Calculated properties

When the fifth transition state in the aqueous cleavage of the Ge-O bond of GeF3-OGe(OH)3 (a cluster model of GeO2) by HF (3 further explicit waters, etchant at 1 mol/L, associative path; at this point: Ge-O breaks) is calculated with ωB97M-V/SMD//B3LYP-D4, the Ge–O(leaving group) Wiberg bond index is 0.04, the intrinsic atomic orbital (IAO) charge on the Ge center is 1.90 e and the intrinsic atomic orbital (IAO) charge of the departing oxygen is -0.85 e. We ran CCSD(T)//ωB97X-D3(BJ) on the silyl-transfer reaction TiCl4 + SiHCl3 → Ti(SiCl3)Cl3 + HCl in the gas phase (remark: not checked against measurements) and found that its ΔH of reaction at 298 K is 155.5 kJ mol⁻¹. We ran rev-vdW-DF2 on the loss of one Cl atom from adsorbed Al(CH3)Cl to the Al/Sc-terminated Al3Sc(111) surface, leaving Al(CH3)* and Cl* (remark: this method missed its lab check) and found that its reaction barrier measured from the adsorbed reactant is 0.20 eV. We ran HSE06 on r²SCAN geometries on a Ga atom (bonded to 4 O; 3.42 Å from the defect) at an O vacancy holding one H (charge -1; as H on metal; the missing O was bonded to 1 In and 3 Zn; nearest metals In at 1.4 Å, Zn at 2.2 Å, Zn at 2.4 Å, Zn at 3.0 Å and In at 3.2 Å) in amorphous InGaZnO4 (remark: such values missed their lab check; a learned potential made the glass; metals trap two of the electrons, and in HSE06 such forms are almost never as stable as charge +1; includes a lasting rearrangement of the glass) and found that its ⁷¹Ga quadrupole coupling C_Q (eQV_zz/h) is 9.7 MHz. When the gas-phase reaction PCl2(NHtBu) → PCl2 + NHtBu is calculated with a collision-limit estimate on CCSD(T)//PBE0-D3(BJ) (remark: not checked against measurements), the common logarithm of an upper bound on the high-pressure-limit rate constant in s⁻¹ at 200 °C is -15.6, the common logarithm of an upper bound on the high-pressure-limit rate constant in s⁻¹ at 300 °C is -9.4 and the common logarithm of an upper bound on the high-pressure-limit rate constant in s⁻¹ at 400 °C is -5.0. When the aqueous-phase reaction of two molecules of HF with the Si model cluster SiH(SiH3)2-SiH3 that breaks the Si–Si bond (3 further explicit waters, etchant at 1 mol/L, its parts already together, associative path) is calculated with r²SCAN-D4/SMD//B3LYP-D4 (remark: this method missed its lab check), the ΔG‡ at 25 °C (maximum rise in G from the reactants or any prior minimum) is 133.3 kJ mol⁻¹ and the log₁₀(k_TST/s⁻¹) per bond (25 °C, [preassociated etchant] = 1 M) is -10.6. When Cd on free-standing graphene with an N_4 divacancy (N substituting rim carbons) is calculated with HSE06+rVV10 on r²SCAN+rVV10 geometries (remark: not checked against measurements; leaving the opening costs more), the activation energy for penetration of the sheet from the site where it lands is 0.68 eV. When pristine (110) surface of CsCl-type RuAl (101 Å² surface cell) is calculated with LAK + Boltzmann transport (remark: the same calculation in r2SCAN missed its lab check on pure metals), the fraction of drift momentum lost in surface scattering, 1 - p (0 if specular) is 0.408, the (ρ_film − ρ_0)·t/2 for a thick film with two identical surfaces, averaged over current directions is 4.47 μΩ cm nm, the thickness-normalized surface resistivity contribution, Δρ·t per surface, thick film, [001] current direction is 0.47 μΩ cm nm, the thickness-normalized surface resistivity contribution, Δρ·t per surface, thick film, [1-10] current direction is 8.47 μΩ cm nm, the fraction of drift momentum lost in electron scattering, 1 - p, before relaxation (0 if specular) is 0.407 and the (ρ − ρ_bulk)·d per surface of a thick film in the fully diffuse limit is 10.95 μΩ cm nm. When C on Al's site in wurtzite AlN (space group P63mc) (neutral, 1 unpaired electron, C relaxed off the site) is calculated with DFT-r2SCAN, the C self-force constant along the softest principal axis is 2.7 eV/Å², the intermediate principal value of the onsite force-constant tensor Φ_ii of the carbon atom is 30.6 eV/Å² and the maximum principal value of the onsite force-constant tensor Φ_ii of the carbon atom is 31.9 eV/Å². We ran r²SCAN+rVV10 on S adsorbed on a freestanding MoS2 monolayer (coverage 0.72 per nm²) and found that its adsorption-induced deformation energy of the surface is 0.03 eV, its adsorbate-surface interaction energy relative to the deformed fragments is -2.05 eV, its nonlocal vdW term of the adsorption energy is -0.16 eV, its change in zero-point energy upon adsorption is 0.04 eV and its ω_max of the adsorbate (harmonic) is 671 cm^-1. We ran r²SCAN on r²SCAN+rVV10 geometries on a W atom (bonded to 6 C, and to Mg of the surface) of intact adsorbed W(CO)6 on bare MgO(100) (coverage 0.71 per nm²) and found that its net Bader charge of the tungsten atom in the ground state is 1.53 e, its q_Bader(W) with the core hole (hole charge included) is 1.25 e and its change in adsorbate Bader electron population from the ground state to the core-hole state (overestimates electron transfer) is 0.16. When tetrakis(dimethylamido)hafnium adsorbed on a full inhibitor layer of C6H6 (bound by C6H6 → C6H6*; 2.5 per nm²), less one molecule per cell, on Ru (0001), bare (1.57 nm² cell) is calculated with r²SCAN+rVV10 (remark: not checked against measurements; the inhibitors move aside, over an unknown barrier), the energy change on adsorption of the intact molecule (negative if bound) is -1.09 eV. When gaseous Al(N(CH3)2)(C2H5)2 (10 Pa in 100 Pa of N2) is calculated with unimolecular rate theory on r²SCAN-D4//PBE0-D3(BJ) (remark: the same calculation in ωB97M-V missed its lab check on main-group rates), the log10(k_tot/s⁻¹) for one-step unimolecular decomposition at 100 °C is -7.3, the log10(k_tot/s⁻¹) for one-step unimolecular decomposition at 200 °C is -2.9, the log10(k_tot/s⁻¹) for one-step unimolecular decomposition at 300 °C is -0.1, the log10(k_tot/s⁻¹) for one-step unimolecular decomposition at 400 °C is 1.9 and the temperature where the summed rate of all one-step unimolecular decomposition channels equals 0.01 s⁻¹ is 225 °C. When the aqueous cleavage of the Si-N bond of Si(OH)3-NHSi(OH)3 (a cluster model of silicon nitride) by HF2⁻ (3 further explicit waters, etchant at 1 mol/L, associative path) is calculated with ωB97M-V/SMD//B3LYP-D4 (remark: this method missed its lab check), the free energy of the pre-reaction complex with respect to the isolated reactants at 25 °C is -0.3 kJ mol⁻¹, the Gibbs free energy of the first transition state (Si-F bond formation) relative to the separated reactants at 25 °C is 44.3 kJ mol⁻¹, the Gibbs energy of the addition intermediate at 25 °C measured from the isolated reactants is -15.3 kJ mol⁻¹, the G(TS2) − G(separated reactants) for the Si–N bond-breaking step at 25 °C is -6.2 kJ mol⁻¹ and the product-complex free energy at 25 °C, referenced to the free reactants is -37.8 kJ mol⁻¹. When Zn/m-ZrO2(-111) (single adatom, clean surface) is calculated with HSE06+D3(BJ)//r²SCAN+rVV10 (remark: the same calculation in r2SCAN+rVV10 missed its lab check on metal adatoms), the adatom binding energy relative to the free atom (negative = bound) is -0.431 eV. When (0001) cleavage through a layer of substitutional Ag on Co sites in Co (space group P63/mmc) (4.78 Ag per nm² or 1 per 4 primitive cells of the plane, neutral cell, cut between atomic planes 1.98 Å apart, with Ag on the relaxed surface after cleaving) is calculated with DFT-PBEsol, the electron work function (of the face with Ag) is 5.06 eV. When SiMe3(NHSiMe3) adsorbed on Si(100)-(2×1), with one H on each dimer atom (coverage 0.85 per nm², intact) is calculated with r²SCAN+rVV10, the shortest non-bonded adsorbate N to surface H distance is 2.71 Å. We ran DFT-r2SCAN on an O atom (bonded to 4 Zn; 2.49 Å from the defect) at an O vacancy holding two H (charge +2; as one H on metal and a hydroxyl; the missing O was bonded to 1 In and 3 Zn; nearest metals Zn at 2.0 Å, Zn at 2.0 Å, In at 2.1 Å, Zn at 2.4 Å and Zn at 3.6 Å) in amorphous In-Ga-Zn oxide (In:Ga:Zn = 1:1:2) (remark: not checked against measurements; a learned potential made the glass; without the cell's charged background, about 0.2 eV higher per unit of positive charge; with the core hole its sign may differ) and found that its ΔE_B(O 1s, initial state) with respect to the pristine-film O average is 0.78 eV and its initial-state O 1s core-level binding energy shift relative to the same atom in the defect-free structure is 0.78 eV. We ran transition-state theory on r²SCAN-D4//PBE0-D3(BJ) on the gas-phase reaction BMe3 + HF → BMe2F + CH4 (remark: not checked against measurements; the barrier from the reactants' complex may be much higher) and found that its log10(k′/s⁻¹), with k′ the pseudo-first-order rate constant at 100 Pa co-reactant and 200 °C is -4.0, its log10(k′/s⁻¹), with k′ the pseudo-first-order rate constant at 100 Pa co-reactant and 300 °C is -2.8 and its log10(k′/s⁻¹), with k′ the pseudo-first-order rate constant at 100 Pa co-reactant and 400 °C is -1.9. When the reaction O(surface) + 2 HF(g) → 2 F(surface) + H2O(g) on fluorinated bixbyite In2O3(111), with 3.4 bridging F per nm², after replacing 3.4 O per nm² by 2 F each (1.78 nm² cell) is calculated with rev-vdW-DF2//r²SCAN+rVV10 (remark: not checked against measurements; a rebuilt layer, which a real surface needn't reach), the average reaction energy from zero to this coverage is -1.12 eV and the mean ΔE_rxn from 2.3 nm⁻² up to this coverage is -0.99 eV. We ran rev-vdW-DF2 on the saddle point for O migration into the Pt(111) surface (2.1 O atoms/nm², between its most stable site on the surface and that up to 2.15 Å deep) and found that its max. host atom displacement is 0.91 Å and its E_strain(host) is 1.62 eV. We ran DFT-r2SCAN on an H atom (neighbours Ga at 1.73 Å (which has 3 O), Zn at 1.73 Å (4 O); nearest O at 2.61 and 2.62 Å) at an O vacancy holding one H (charge 0; as H on metal; the missing O was bonded to 2 Ga and 1 Zn; nearest metals Ga at 1.8 Å, Zn at 2.0 Å, Ga at 2.4 Å, Zn at 2.5 Å and Zn at 3.1 Å) in a-InGaZnO (In:Ga:Zn = 1:3:6) (remark: a learned potential made the glass; it may ionize in a larger cell; this form is never the stable one in HSE06) and found that its s-like net spin within the atom's PAW radius is 0.041 electrons. We ran HSE06 on r²SCAN geometries on a Zn atom (bonded to 4 O; 3.31 Å from the defect) at an O vacancy holding one H (charge -1; as H on metal; the missing O was bonded to 1 Ga and 2 Zn; nearest metals Zn at 1.6 Å, Zn at 1.7 Å, Zn at 2.1 Å, Zn at 2.2 Å and Zn at 3.3 Å) in a-InGaZnO (In:Ga:Zn = 1:1:4) (remark: such values missed their lab check; a learned potential made the glass; it may ionize in a larger cell; metals trap two of the electrons, and in HSE06 such forms are almost never as stable as charge +1; includes a lasting rearrangement of the glass) and found that its ⁶⁷Zn C_Q is 21.2 MHz. When cyclo[CH(O)CHCHCHCH] adsorbed on Ni(111) is calculated with optB88-vdW//rev-vdW-DF2 (remark: the same calculation in rev-vdW-DF2 missed its lab check), the formation energy w.r.t. H2O(g) + CH4(g) + H2(g) is 5.19 eV.